First-principles data

When gaseous SeMe(OtBu) (name: (tert-butoxo)(methyl)selenium) is calculated with ωB97M-V//ωB97X-D3(BJ), the O 2p character of the excess-electron orbital in the relaxed anion is 56 %, the Se 4p character of the excess-electron orbital in the relaxed anion is 30 %, the C 2p character of the excess-electron orbital in the relaxed anion is 6 % and the root-mean-square orbital radius r_rms of the excess electron (relaxed anion) is 2.0 Å.